We ran ωB97M-V/SMD//B3LYP-D4 on the aqueous cleavage of the Ge-Ge bond of GeH2(GeH3)-GeH3 (a cluster model of germanium) by F⁻ (2 further explicit waters, etchant at 1 mol/L, direct path with no adduct) (remark: this method missed its lab check) and found that its ΔG$_{RC}$ relative to isolated reactants (T = 25 °C) is 33.3 kJ mol⁻¹, its Gibbs energy of the first intermediate relative to the separated reactants, with the bond broken and a new group on the center, 25 °C is 120.8 kJ mol⁻¹, its Gibbs free energy of the second intermediate (bond cleaved, new group on the central atom) relative to the separated reactants at 25 °C is 118.4 kJ mol⁻¹, its ΔG(separated reactants → H-transfer TS3) at 25 °C is 141.9 kJ mol⁻¹ and its ΔG(separated reactants → product complex) at 25 °C is 54.7 kJ mol⁻¹.
We ran harmonic transition-state theory on optB88-vdW//rev-vdW-DF2 on CH$_3$C(O)O* dissociation to CH$_2$C(O)O* + H* at the (100) surface of rhodium (remark: the same calculation in rev-vdW-DF2 missed its lab check on barriers) and found that its log10(k$_1$/s⁻¹), forward step, T = 200 °C is 5.3, its log10(k$_1$/s⁻¹), forward step, T = 300 °C is 6.3, its log10(k$_1$/s⁻¹), forward step, T = 400 °C is 7.0 and its base-10 logarithm of the per-site reverse rate constant in s⁻¹ at 300 °C and unit coverages is 7.4.
We ran HISS + one-dimensional multiphonon theory with HSE06 coupling on Ti on La's site in hexagonal La2O3 in P-3m1 (net spin 1 μB at charge 0 and 0 μB at charge -1, in a metastable form at charge -1) (remark: a lower electronic state was found; from an extrapolated curve; such values missed their lab check badly, and real capture can be far faster) and found that its electron capture cross-section σ$_n$ at 300 K via direct multiphonon emission, defect charge q = 0 before capture is 1.7e-16 cm².
When the transition state of the gas-phase ligand metathesis of ZrCl$_4$ with GeH$_4$ yielding ZrHCl$_3$ and GeH$_3$Cl (on the singlet potential energy surface) is calculated with ωB97X-D3(BJ), the forming Ge–Cl bond length is 2.36 Å and the Mayer's bond order for the nascent germanium-chlorine bond is 0.62.
We ran DFT-r2SCAN on an O atom (bonded to 3 In and 1 Zn; 3.74 Å from the defect) at interstitial H (charge -1; as a hydroxyl; nearest metals Ga at 2.3 Å, Ga at 2.4 Å, In at 2.8 Å, In at 2.8 Å and Zn at 2.9 Å) in amorphous In-Ga-Zn oxide (In:Ga:Zn = 1:1:2) (remark: not checked against measurements; a learned potential made the glass; it may ionize in a larger cell; metals trap two of the electrons, and in HSE06 such forms are almost never as stable as charge +1; includes a lasting rearrangement of the glass; without the cell's charged background, about 0.2 eV higher per unit of positive charge; with the core hole its sign may differ) and found that its initial-state oxygen 1s core-electron binding energy minus its mean value in the film without defects is -0.24 eV and its initial-state oxygen 1s core-electron binding energy minus that of the same atom without the defect is -0.01 eV.
We ran r²SCAN+rVV10 on the reaction Ge-Se + HF → Ge-F + H-Se of one molecule with one Ge-Se bond in GeSe$_2$ in the amorphous state (in the activated complex for reaction at Ge in 4-fold Se coordination, cleaving a typical 2.37 Å bond to Se that links 2 Ge at an angle of 98°) (remark: a learned potential made the glass; the highest of 2 saddles) and found that its Bader charge on the attacked Ge atom is 1.24 e, its leaving Se Bader charge is -0.34 e, its net Bader charge on the reacting molecule's F is -0.72 e and its QTAIM charge of the transferred H atom is 0.28 e.
When the reaction Si-O + HCl → Si-Cl + H-O of one molecule with one Si-O bond in a-SiOₓ (x = 1.75, Si$_{40}$O$_{70}$ model) (one typical site, bond length 1.62 Å, attacked Si bound to 3 O and 1 Si, leaving O bound to 2 Si with a bond angle of 156°) is calculated with PBE0-D3(BJ) on r²SCAN+rVV10 geometries (remark: the same calculation in r2SCAN+rVV10 missed its lab check on reaction energies; the glass is a bond-switching model), the product-state energy with the free molecule plus empty glass as the zero of energy (negative = more stable) is 1.01 eV.
We ran LC-ωPBE-D3(BJ)/SMD//B3LYP-D4 on the aqueous cleavage of the Si-O bond of Si(OH)2-O in the ring Si(OH)2O(SiH2O)4 (a cluster model of SiO2) by HF with H3PO4 (with 3 extra water molecules treated explicitly, 1 mol L⁻¹ preassembled etchant, via an associative pathway) (remark: this method missed its lab check) and found that its ΔG‡(25 °C, largest rise from reactants or any earlier minimum) is 44.6 kJ mol⁻¹ and its log₁₀(k$_{TST}$/s⁻¹) per bond (25 °C, [preassociated etchant] = 1 M) is 5.0.